First-principles data

## Br3I3Rb2S (R3m)
r2SCAN results
harmonic mean of the directional hole effective masses: 0.900 m0

## 4H-carborundum (P6_3mc), P dopant on a C site (P_C) (site 1 of 2), 1/16 substitution
PET-OMAD-S+D3(BJ) (machine-learned potential) results
substitutional energy: 1.72 eV

## GaN3Sc2 (P-3m1), (10-10) slab, thickness t = 8.1 Å
PBEsol results
calculated smallest direct gap: 0.917 eV

## Ga2SSe (P3m1)
PET-OMAD-S+D3(BJ) (machine-learned potential) results
formation energy from the elements: -0.62 eV per atom

## beta-gallium sesquioxide (C2/m), (100) slab, thickness t = 11.9 Å
HSE06@PBE results
calculated band gap Eg: 3.94 eV
lab value: bulk Ga2O3 (β, C2/m): optical gap = 4.7 eV (single crystal, (100) face, UV transmission)

## Hg3S2Se2Zn (Pmm2)
r2SCAN results
unit-cell parameter a: 4.147 angstrom
b: 8.412 angstrom
c lattice constant: 5.961 angstrom
theoretical density: 7.101 g/cm3
average nearest-neighbour interatomic distance: 2.497 angstrom
mean interatomic distance between mercury and its 4 nearest neighbouring atoms: 2.618 angstrom

## LaRuSi (P4/nmm), Ni substituting for Ru, 1 in 8
SCAN results
DOS near EF (about ±0.4 eV): 0.563 states/eV per atom

## β1-NiZn, neutral Zn monovacancy (V_Zn), 32-atom cell, Zn-rich growth conditions
PET-OMat-S (machine-learned potential) results
ΔEf: 1.98 eV

## B1 magnesium monoxide, (001) slab, thickness t = 8.3 Å
PW91 results
electron affinity χ: 1.73 eV
lab value: MgO (rocksalt, Fm-3m): electron affinity = 0.85 eV (300 K)

## Ag2CuSn (Pm), (010) slab, thickness t = 6.9 Å
r2SCAN results
work function Φ: 4.53 eV

## As3Sb3Se4Te5, atomically thin sheet
r2SCAN+rVV10 results
remark: doubtful
electron affinity χ: 4.07 eV

## orthorhombic MgSiN2 (Pna21), neutral Si vacancy, 32-atom cell
PBE results
remark: doubtful: the moment doesn't fit the electron count, so bands are partly filled on this k-mesh
total spin magnetic moment of the cell: 2.989 μ_B
largest atomic spin magnetic moment: 0.768 μ_B